Simulation summary

| compound | symmetry | functional | result |
|---|---|---|---|
| orthorhombic Ni5As | Cmmm | r²SCAN | resistivity–mean free path product along the worst axis 13.8 ×10⁻¹⁶ Ω m²; current spin polarisation P 52 % |
| LaScIn2 | P4/mmm | r²SCAN | resistivity–mean free path product along the worst axis 30.1 ×10⁻¹⁶ Ω m²; current spin polarisation P -11 % |
| orthorhombic Ni5Ru | Cmmm | r²SCAN | resistivity–mean free path product along the worst axis 11.8 ×10⁻¹⁶ Ω m²; current spin polarisation P 44 % |
| La6NiGe2 | P-62m | r²SCAN | resistivity–mean free path product along the worst axis 24.7 ×10⁻¹⁶ Ω m² |
| orthorhombic TiIr6Al5 | Immm | r²SCAN | resistivity–mean free path product along the worst axis 106 ×10⁻¹⁶ Ω m² |
| tetragonal Ba5Mg4Ga4 | I4/m | r²SCAN | resistivity–mean free path product along the worst axis 39.4 ×10⁻¹⁶ Ω m²; current spin polarisation P -15 % |
| orthorhombic ScCoIr2B2 | Cmmm | r²SCAN | resistivity–mean free path product along the worst axis 32.9 ×10⁻¹⁶ Ω m² |
| tetragonal Sc2AuAl | P4/mmm | r²SCAN | resistivity–mean free path product along the worst axis 17.8 ×10⁻¹⁶ Ω m² |
| tetragonal Ni4CuGa3 | P4/mmm | r²SCAN | resistivity–mean free path product along the worst axis 9.73 ×10⁻¹⁶ Ω m² |
| tetragonal ThFe2Ge2 | I4/mmm | r²SCAN | resistivity–mean free path product along the worst axis 43.4 ×10⁻¹⁶ Ω m² |
| tetragonal LaCo2GeP | I4mm | r²SCAN | resistivity–mean free path product along the worst axis 17.8 ×10⁻¹⁶ Ω m²; current spin polarisation P 33 % |
| monoclinic La3Fe4Al2 | C2/m | r²SCAN | resistivity–mean free path product along the worst axis 55.6 ×10⁻¹⁶ Ω m² |
| triclinic Ni5Rh2Pd2 | P-1 | r²SCAN | resistivity–mean free path product along the worst axis 9.49 ×10⁻¹⁶ Ω m²; current spin polarisation P 37 % |
| orthorhombic PtTi6N4 | Cmcm | r²SCAN | resistivity–mean free path product along the worst axis 35.6 ×10⁻¹⁶ Ω m² |
| monoclinic BaNi2As2 | C2/c | r²SCAN | resistivity–mean free path product along the worst axis 25.6 ×10⁻¹⁶ Ω m² |
| rhombohedral BaSr2Zn2Si2 | R-3m | r2SCAN+rVV10 | resistivity–mean free path product along the worst axis 77.8 ×10⁻¹⁶ Ω m²; current spin polarisation P -2 % |
| tetragonal KRu2P2 | I4/mmm | r²SCAN | resistivity–mean free path product along the worst axis 38.0 ×10⁻¹⁶ Ω m² |
| VW2Mo3 | Cmmm | r²SCAN | resistivity–mean free path product along the worst axis 9.36 ×10⁻¹⁶ Ω m² |
| orthorhombic Sr2RhIr | Amm2 | r²SCAN | resistivity–mean free path product along the worst axis 37.7 ×10⁻¹⁶ Ω m² |
| orthorhombic Ni2BiAs | Pbcm | r²SCAN | resistivity–mean free path product along the worst axis 12.2 ×10⁻¹⁶ Ω m² |
| Am3Bi | P63/mmc | r2SCAN+rVV10 | resistivity–mean free path product along the worst axis 26.5 ×10⁻¹⁶ Ω m²; current spin polarisation P 33 % |
| hexagonal YPdSb | P63mc | r²SCAN | resistivity–mean free path product along the worst axis 210 ×10⁻¹⁶ Ω m² |
| monoclinic Ba8RhPt2Au | P2/m | r²SCAN | resistivity–mean free path product along the worst axis 102 ×10⁻¹⁶ Ω m² |
| orthorhombic Zr3Se | Pnma | r²SCAN | resistivity–mean free path product along the worst axis 29.7 ×10⁻¹⁶ Ω m² |
| tetragonal Sr5Ca4 | I4/mmm | r²SCAN | resistivity–mean free path product along the worst axis 24.0 ×10⁻¹⁶ Ω m²; current spin polarisation P -2 % |
| orthorhombic Ni2Rh3Pt3 | Pmmm | r²SCAN | resistivity–mean free path product along the worst axis 7.10 ×10⁻¹⁶ Ω m²; current spin polarisation P 11 % |
| monoclinic Ni3P2 | C2/m | r²SCAN | resistivity–mean free path product along the worst axis 17.3 ×10⁻¹⁶ Ω m² |
| orthorhombic La5PdIn2 | Pbam | r²SCAN | resistivity–mean free path product along the worst axis 34.7 ×10⁻¹⁶ Ω m² |
| orthorhombic CaMg2Rh | Pnma | r²SCAN | resistivity–mean free path product along the worst axis 20.7 ×10⁻¹⁶ Ω m² |
| orthorhombic LaTiBi3 | Pbcm | r2SCAN+rVV10 | resistivity–mean free path product along the worst axis 180 ×10⁻¹⁶ Ω m² |
| hexagonal La6RuBi2 | P-62m | r2SCAN+rVV10 | resistivity–mean free path product along the worst axis 48.7 ×10⁻¹⁶ Ω m²; current spin polarisation P 4 % |
| tetragonal Ti4NbCo5 | P4/mmm | r²SCAN | resistivity–mean free path product along the worst axis 22.8 ×10⁻¹⁶ Ω m²; current spin polarisation P 35 % |